When a neutral C interstitial in LuFe4Al8 (space group I4/mmm) (26-atom cell) is calculated with DFT (PBEsol), the DOS near E_F (about ±0.4 eV) is 0.555 states/eV per atom, the spin polarization around the Fermi energy is -20.19 %, the M_tot per cell is 8.286 μB and the maximum site-projected spin moment is 1.313 μB.

When a neutral Co vacancy in Sr2CoOsO6 (space group I4/m) (40-atom cell) is calculated with BEEF-vdW, the DOS near E_F (about ±0.4 eV) is 0.571 states/eV per atom, the spin polarization around the Fermi energy is 12.22 %, the M_tot per cell is 13.28 μB and the maximum site-projected spin moment is 2.626 μB.